Computed values

At the LAK on r2SCAN geometries level, an In atom (bonded to 5 O; 3.11 Å from the defect) at interstitial H (charge -1; as H on metal; nearest metals In at 1.8 Å, In at 2.6 Å, In at 2.7 Å, In at 3.0 Å and In at 3.1 Å) in amorphous In-Zn-O with In:Zn = 5:1 (remark: such values missed their lab check, which had only other elements; a learned potential made the glass; usually not the lowest form at this charge) shows a C_Q(¹¹⁵In) of -267 MHz.
According to HSE06 on r2SCAN geometries, an In atom (bonded to 6 O; 3.78 Å from the defect) at interstitial H (charge -1; as H on metal; nearest metals In at 2.0 Å, In at 2.0 Å, Zn at 2.8 Å, In at 2.9 Å and In at 3.8 Å) in amorphous In-Zn-O with In:Zn = 1:1 (remark: such values missed their lab check, which had only other elements; a learned potential made the glass; usually not the lowest form at this charge; the sign means little, as η is near 1) has a C_Q(¹¹⁵In) of 261 MHz.
According to LAK on r2SCAN geometries, an In atom (bonded to 5 O; 3.27 Å from the defect) at an O vacancy holding one H (charge -1; as H on metal; the missing O was bonded to 1 In and 3 Zn; nearest metals In at 1.4 Å, Zn at 2.2 Å, Zn at 2.4 Å, Zn at 3.0 Å and In at 3.2 Å) in am-InGaZnO4 (remark: such values missed their lab check, which had only other elements; a learned potential made the glass; metals trap two of the electrons, and in HSE06 such forms are almost never as stable as charge +1; includes a lasting rearrangement of the glass) has a C_Q(¹¹⁵In) of -188 MHz.
According to LAK on r2SCAN geometries, an In atom (bonded to 5 O; 3.70 Å from the defect) at interstitial H (charge -1; as a hydroxyl; nearest metals In at 2.4 Å, In at 2.5 Å, In at 2.6 Å, In at 2.9 Å and In at 3.1 Å) in amorphous In-Ga-Zn oxide (In:Ga:Zn = 10:1:1) (remark: such values missed their lab check, which had only other elements; a learned potential made the glass; it may ionize in a larger cell; metals trap two of the electrons, and in HSE06 such forms are almost never as stable as charge +1) has a C_Q(¹¹⁵In) of 128 MHz.
At the r2SCAN level, an In atom (neighbours O at 2.06, 2.06, 2.14, 2.15 and 2.18 Å; nearest metal Zn at 3.18 Å; 2.43 Å from the defect) at interstitial H (charge +1; as a hydroxyl; nearest metals Zn at 2.3 Å, In at 2.4 Å, In at 2.5 Å, Zn at 2.6 Å and In at 3.0 Å) in amorphous In-Ga-Zn oxide (In:Ga:Zn = 5:1:6) (remark: such values missed their lab check, which had only other elements; a learned potential made the glass) shows a C_Q(¹¹⁵In) of 167 MHz and an asymmetry ηQ of the quadrupole coupling tensor of 0.66.
According to LAK on r2SCAN geometries, an In atom (bonded to 5 O; 2.89 Å from the defect) at an O vacancy holding two H (charge 0; as two H on metals; the missing O was bonded to 4 In; nearest metals In at 2.0 Å, In at 2.1 Å, In at 2.9 Å, In at 3.2 Å and In at 3.6 Å) in am-In2O3 (remark: such values missed their lab check, which had only other elements; a learned potential made the glass; the structure isn't a minimum in HSE06) has a C_Q(¹¹⁵In) of 274 MHz.
At the r2SCAN level, an In atom (with a share of the trapped electrons; neighbours O at 2.12, 2.23 and 2.30 Å; nearest metal In at 2.99 Å; 3.58 Å from the defect) at an O vacancy holding one H (charge -1; as H on metal; the missing O was bonded to 1 In, 1 Ga and 2 Zn; nearest metals Ga at 1.7 Å, Zn at 2.1 Å, In at 2.5 Å, Zn at 2.9 Å and Zn at 3.5 Å) in amorphous indium gallium zinc oxide with an atomic ratio of In:Ga:Zn = 4:2:3 (remark: such values missed their lab check, which had only other elements; a learned potential made the glass; it may ionize in a larger cell; metals trap two of the electrons, and in HSE06 such forms are almost never as stable as charge +1) shows a C_Q(¹¹⁵In) of 297 MHz and an asymmetry ηQ of the quadrupole coupling tensor of 0.11.
At the LAK on r2SCAN geometries level, an In atom (bonded to 5 O at 2.05 to 2.22 Å) in amorphous In-Ga-O with In:Ga = 2:1 (defect-free, quenched sample 2) (remark: such values missed their lab check, which had only other elements; a learned potential made the glass) shows a C_Q(¹¹⁵In) of -307 MHz.
According to r2SCAN with semicore states, an In atom (bonded to 5 O at 2.06 to 2.34 Å) in amorphous indium gallium zinc oxide with an atomic ratio of In:Ga:Zn = 3:1:1 (defect-free, quenched sample 4) (remark: such values missed their lab check, which had only other elements; a learned potential made the glass) has a C_Q(¹¹⁵In) of 202 MHz.
According to HSE06 on r2SCAN geometries, an In atom (bonded to 5 O; 3.58 Å from the defect) at interstitial H (charge -1; as H on metal; nearest metals In at 2.0 Å, In at 2.0 Å, Zn at 2.4 Å, Zn at 2.8 Å and In at 3.6 Å) in amorphous indium gallium zinc oxide with an atomic ratio of In:Ga:Zn = 5:1:3 (remark: such values missed their lab check, which had only other elements; a learned potential made the glass; usually not the lowest form at this charge) has a C_Q(¹¹⁵In) of 241 MHz.
At the r2SCAN level, an In atom (bonded to 5 O at 2.03 to 2.32 Å) in amorphous indium gallium zinc oxide with an atomic ratio of In:Ga:Zn = 3:1:2 (defect-free, quenched sample 6) (remark: such values missed their lab check, which had only other elements; a learned potential made the glass) shows a C_Q(¹¹⁵In) of -115 MHz and an asymmetry ηQ of the quadrupole coupling tensor of 0.10.
According to HSE06 on r2SCAN geometries, an In atom (bonded to 5 O; to 6 O without the defect; 3.22 Å from the defect) at interstitial H (charge +1; as a hydroxyl; nearest metals Ga at 2.5 Å, In at 2.6 Å, In at 2.6 Å, Zn at 2.8 Å and In at 2.9 Å) in amorphous indium gallium zinc oxide with an atomic ratio of In:Ga:Zn = 2:1:1 (remark: such values missed their lab check, which had only other elements; a learned potential made the glass) has a C_Q(¹¹⁵In) of 414 MHz.